Computed values

DFT-r2SCAN run on Ag3Sn2 in #12 finished: mean distance from the Sn site to its 13 nearest neighbours = 3.246 Å